Calculated properties

Within r²SCAN, trigonal Mg2LaAs2 (space group P-3m1) is found to have an a-axis lattice constant of 4.372 angstrom, a lattice constant c of 7.283 angstrom, a ρ of 4.647 g/cm³ and an average nearest-neighbour interatomic distance of 2.743 angstrom. Within SCAN, rhombohedral Ti3Ru4Cu (space group R-3m) is found to have a volume per atom of 13.7 Å3/atom. Within HSE06, hexagonal Ta4GaGeC2 (space group P-6m2) is found to have a computed energy gap of 0.00 eV. trigonal KLiPdCl6 (space group P312) (-1.6% (11-20) biaxial strain) was studied in mBEEF, where its volume per atom equals 26.3 Å3/atom.